formula; space group; functional; result
orthorhombic LaGdZr2O7; Imma; r²SCAN; electron effective mass m* 1.00 m₀
C8H6F3NO; P-1; r2SCAN+rVV10; energy offset between the first and second valence bands 0.04 eV